Calculated properties

CaYAu2 (Amm2) was studied in r2SCAN, where its states at the Fermi level per eV per atom of its element (Ca 3d) equals 0.36, its states at the Fermi level per eV per atom of its element (Y 4d) equals 0.93 and its states at the Fermi level per eV per atom of its element (Au 5d) equals 0.036.

Within r2SCAN, Ti4AsPN2 (P-6m2) (remark: metallic, and in good metals electrons carry most of the heat) is found to have a bulk over shear modulus of 1.54, a longitudinal sound speed of 8.31 km/s, a transverse sound speed of 4.90 km/s, a mean sound speed of 5.43 km/s, a Debye temperature of 697 K and a minimum lattice thermal conductivity of 1.9 W/(m K).